Computed values

Al(C2H5)Cl on the Al/Ir-terminated (110) surface of IrAl
functional: rev-vdW-DF2
smallest bond length between Al of the adsorbate and Ir of the surface: 2.56 Å
d_min(Al_ads-Al_surf): 2.83 Å
smallest bond length between Cl of the adsorbate and Al of the surface: 2.47 Å
d(Al–C) in the adsorbate: 1.97 Å
maximum C-H bond length within the adsorbate: 1.11 Å
length of the C–C bond in the adsorbed state: 1.53 Å

AlHMe2 adsorbed on Ir(111), with a quarter layer of O in fcc hollows (2×2), coverage 0.98 per nm², reacted: split into AlCH3 (on Ir and O), H (on Ir) and CH3 (on O), 1 Al-H and 1 Al-C bonds opened
functional: r2SCAN+rVV10
shortest Al_ads–Ir_surf bond distance: 2.50 Å
shortest Al_ads–O_surf bond distance: 1.80 Å
shortest H_ads–Ir_surf bond distance: 1.62 Å
shortest C_ads–O_surf bond distance: 1.42 Å